Simulation summary

We ran ωB97M-V/SMD//B3LYP-D4 on the first transition state for cleavage of the In–P bond in the InP cluster model In(OH)$_{2}$(H$_{2}$O)-PH$_{2}$ by OH⁻ in aqueous solution (4 further explicit waters, etchant at 1 mol/L, hydrolysis; at this point: In-P breaks) and found that its WBI of the In–P bond to the leaving group is 0.14, its IAO atomic charge at the In centre is 1.53 e and its leaving-phosphorus IAO charge is -0.67 e.